Calculated properties

LDA predicts that In2GaAlO6 (Cm) (+3% biaxial strain in the (001) plane) (remark: doubtful) has a hole effective mass mh* harmonically averaged over directions of 1.701 mₑ. PBEsol gives Nb2CaO6 (No. 136) ((001)-plane biaxial strain: -3.6%, cell clamped out of plane) a hole effective mass mh* harmonically averaged over directions of 2.132 mₑ, an elastic strain energy of 43.64 meV/atom and an average in-plane normal stress (+ tensile, − compressive) of -16.25 GPa. PBE predicts that PbB2SnO6 (No. 148) has a hole effective mass mh* harmonically averaged over directions of 1.934 mₑ. r2SCAN gives NbCu3Te2S2 (No. 35) a hole effective mass mh* harmonically averaged over directions of 0.466 mₑ.